Calculated properties

B<sub>8</sub>Ni<sub>2</sub>Ru<sub>18</sub>Ti<sub>9</sub> (P4/mbm); DFT (r2SCAN); 2p-projected electron count per B site in the occupied bands 2.5; occupied B 2p band centre relative to E<sub>F</sub> -4.35 eV
Ce<sub>2</sub>CrCs<sub>2</sub>Se<sub>6</sub> (C2/m); r2SCAN+rVV10; 5p-projected electron count per Cs site in the occupied bands 6.0; occupied Cs 5p band centre relative to E<sub>F</sub> -8.99 eV; 5d-projected electron count per Ce site in the occupied bands 2.0; 4f-projected electron count per Ce site in the occupied bands 1.1; occupied Ce 4f band centre relative to E<sub>F</sub> -0.68 eV; 3d-projected electron count per Cr site in the occupied bands 4.6
Ag<sub>2</sub>In<sub>2</sub>La (I4/mmm); DFT (r2SCAN); 5s-projected electron count per In site in the occupied bands 1.2; occupied In 5s band centre relative to E<sub>F</sub> -5.81 eV; 5p-projected electron count per In site in the occupied bands 2.5; occupied In 5p band centre relative to E<sub>F</sub> -2.16 eV
La6SbP4 (Cmcm); r2SCAN+rVV10; 5d-projected electron count per La site in the occupied bands 2.0; 4f-projected electron count per La site in the occupied bands 0.1; occupied La 4f band centre relative to E<sub>F</sub> -2.10 eV; 5s-projected electron count per Sb site in the occupied bands 1.5; occupied Sb 5s band centre relative to E<sub>F</sub> -9.18 eV; 5p-projected electron count per Sb site in the occupied bands 3.8
Pd<sub>2</sub>ScSn<sub>2</sub>Zr (R3m); DFT (r2SCAN); 5s-projected electron count per Sn site in the occupied bands 1.4; occupied Sn 5s band centre relative to E<sub>F</sub> -7.23 eV; 5p-projected electron count per Sn site in the occupied bands 3.1; occupied Sn 5p band centre relative to E<sub>F</sub> -2.09 eV
AlFeGa (Pmmm); DFT (r2SCAN); 3d-projected electron count per Fe site in the occupied bands 7.0; occupied Fe 3d band centre relative to E<sub>F</sub> -2.61 eV; 4s-projected electron count per Ga site in the occupied bands 1.1; occupied Ga 4s band centre relative to E<sub>F</sub> -7.25 eV; 4p-projected electron count per Ga site in the occupied bands 2.2; occupied Ga 4p band centre relative to E<sub>F</sub> -4.08 eV
AgBi<sub>2</sub>In<sub>3</sub> (Cmcm); r2SCAN+rVV10; 4d-projected electron count per Ag site in the occupied bands 9.8; occupied Ag 4d band centre relative to E<sub>F</sub> -5.07 eV; 5s-projected electron count per In site in the occupied bands 1.5; occupied In 5s band centre relative to E<sub>F</sub> -4.68 eV; 5p-projected electron count per In site in the occupied bands 1.7; 6s-projected electron count per Bi site in the occupied bands 1.8
CsCu<sub>3</sub>S<sub>4</sub>Ti (P2<sub>1</sub>/m); DFT (r2SCAN); 5p-projected electron count per Cs site in the occupied bands 6.0; DOS-weighted average of E − E<sub>VBM</sub> over occupied Cs 5p states -8.36 eV; 3d-projected electron count per Cu site in the occupied bands 9.7; DOS-weighted average of E − E<sub>VBM</sub> over occupied Cu 3d states -2.20 eV; 3d-projected electron count per Ti site in the occupied bands 2.8; DOS-weighted average of E − E<sub>VBM</sub> over occupied Ti 3d states -2.78 eV
GeNa<sub>2</sub>NpTe<sub>4</sub> (P2/m); r2SCAN+rVV10; 6d-projected electron count per Np site in the occupied bands 2.4; 5f-projected electron count per Np site in the occupied bands 4.0; DOS-weighted average of E − E<sub>VBM</sub> over occupied Np 5f states -1.24 eV; 4s-projected electron count per Ge site in the occupied bands 1.9; DOS-weighted average of E − E<sub>VBM</sub> over occupied Ge 4s states -6.69 eV; 4p-projected electron count per Ge site in the occupied bands 2.0
C<sub>18</sub>Mn<sub>13</sub>Tm<sub>10</sub> (I-43m); DFT (r2SCAN); 5d-projected electron count per Tm site in the occupied bands 2.0; 3d-projected electron count per Mn site in the occupied bands 5.7; occupied Mn 3d band centre relative to E<sub>F</sub> -2.92 eV; 2p-projected electron count per C site in the occupied bands 3.3; occupied C 2p band centre relative to E<sub>F</sub> -3.99 eV
Np<sub>3</sub>P<sub>4</sub>Zr (Cmmm); DFT (r2SCAN); 6d-projected electron count per Np site in the occupied bands 2.4; 5f-projected electron count per Np site in the occupied bands 4.1; occupied Np 5f band centre relative to E<sub>F</sub> -0.99 eV; 4d-projected electron count per Zr site in the occupied bands 2.8; occupied Zr 4d band centre relative to E<sub>F</sub> -2.83 eV; 3p-projected electron count per P site in the occupied bands 3.6
C18H18N8Pd (P-1); r2SCAN+rVV10; 1s-projected electron count per H site in the occupied bands 0.7; DOS-weighted average of E − E<sub>VBM</sub> over occupied H 1s states -5.65 eV
CuPd<sub>5</sub>Zn<sub>6</sub> (Cmmm); DFT (r2SCAN); 4d-projected electron count per Pd site in the occupied bands 9.6; occupied Pd 4d band centre relative to E<sub>F</sub> -3.43 eV; 3d-projected electron count per Cu site in the occupied bands 9.8; occupied Cu 3d band centre relative to E<sub>F</sub> -3.27 eV; 3d-projected electron count per Zn site in the occupied bands 10; occupied Zn 3d band centre relative to E<sub>F</sub> -7.60 eV
O<sub>24</sub>P<sub>6</sub>Sn<sub>2</sub>TiV<sub>3</sub> (P1); r2SCAN+U; 3d-projected electron count per Ti site in the occupied bands 1.9; DOS-weighted average of E − E<sub>VBM</sub> over occupied Ti 3d states -5.43 eV; 5s-projected electron count per Sn site in the occupied bands 1.8; DOS-weighted average of E − E<sub>VBM</sub> over occupied Sn 5s states -4.28 eV; 5p-projected electron count per Sn site in the occupied bands 0.9; DOS-weighted average of E − E<sub>VBM</sub> over occupied Sn 5p states -4.15 eV
Bi<sub>2</sub>NaRb<sub>2</sub>Zn (Ibam); r2SCAN+rVV10; 6p-projected electron count per Bi site in the occupied bands 4.4; occupied Bi 6p band centre relative to E<sub>F</sub> -1.26 eV
Ba3CaSn2O9 (P-3m1); DFT (r2SCAN); 2p-projected electron count per O site in the occupied bands 5.1; occupied O 2p band centre relative to E<sub>F</sub> -1.59 eV
SbSc<sub>6</sub>Se<sub>4</sub> (Cmcm); DFT (r2SCAN); 4p-projected electron count per Se site in the occupied bands 4.7; occupied Se 4p band centre relative to E<sub>F</sub> -5.02 eV
F<sub>6</sub>MgMnSn (P312); r2SCAN+U; 3d-projected electron count per Mn site in the occupied bands 5.1; DOS-weighted average of E − E<sub>VBM</sub> over occupied Mn 3d states -2.09 eV; 5s-projected electron count per Sn site in the occupied bands 1.9; DOS-weighted average of E − E<sub>VBM</sub> over occupied Sn 5s states -3.76 eV; 5p-projected electron count per Sn site in the occupied bands 0.6; DOS-weighted average of E − E<sub>VBM</sub> over occupied Sn 5p states -5.34 eV
AgEuMo<sub>2</sub>O<sub>8</sub> (I-4); DFT (r2SCAN); 4d-projected electron count per Mo site in the occupied bands 3.4; DOS-weighted average of E − E<sub>VBM</sub> over occupied Mo 4d states -4.68 eV; 2p-projected electron count per O site in the occupied bands 4.7; DOS-weighted average of E − E<sub>VBM</sub> over occupied O 2p states -3.02 eV
Cl<sub>8</sub>CsRbV<sub>2</sub> (R-3); r2SCAN+U+rVV10; 5p-projected electron count per Cs site in the occupied bands 6.0; DOS-weighted average of E − E<sub>VBM</sub> over occupied Cs 5p states -7.15 eV; 4p-projected electron count per Rb site in the occupied bands 6.0; DOS-weighted average of E − E<sub>VBM</sub> over occupied Rb 4p states -9.80 eV; 3d-projected electron count per V site in the occupied bands 3.4; DOS-weighted average of E − E<sub>VBM</sub> over occupied V 3d states -2.12 eV
BaCuAs (P63/mmc); r2SCAN+rVV10; 5p-projected electron count per Ba site in the occupied bands 6.0; occupied Ba 5p band centre relative to E<sub>F</sub> -13.78 eV; 3d-projected electron count per Cu site in the occupied bands 9.8; occupied Cu 3d band centre relative to E<sub>F</sub> -3.04 eV; 4s-projected electron count per As site in the occupied bands 1.8; occupied As 4s band centre relative to E<sub>F</sub> -10.70 eV
InPdPtZr (F-43m); DFT (r2SCAN); 5s-projected electron count per In site in the occupied bands 1.1; occupied In 5s band centre relative to E<sub>F</sub> -6.62 eV; 5p-projected electron count per In site in the occupied bands 2.4; occupied In 5p band centre relative to E<sub>F</sub> -3.46 eV
Pb2V2O7 (P21/c); DFT (r2SCAN); 6s-projected electron count per Pb site in the occupied bands 1.9; DOS-weighted average of E − E<sub>VBM</sub> over occupied Pb 6s states -4.95 eV; 6p-projected electron count per Pb site in the occupied bands 0.8; DOS-weighted average of E − E<sub>VBM</sub> over occupied Pb 6p states -3.12 eV; 3d-projected electron count per V site in the occupied bands 3.0; DOS-weighted average of E − E<sub>VBM</sub> over occupied V 3d states -3.23 eV
CoLa<sub>4</sub>Ni (P2<sub>1</sub>/m); DFT (r2SCAN); 5d-projected electron count per La site in the occupied bands 2.3; occupied La 5d band centre relative to E<sub>F</sub> -1.50 eV; 4f-projected electron count per La site in the occupied bands 0.2; occupied La 4f band centre relative to E<sub>F</sub> -1.36 eV; 3d-projected electron count per Co site in the occupied bands 7.9; occupied Co 3d band centre relative to E<sub>F</sub> -1.74 eV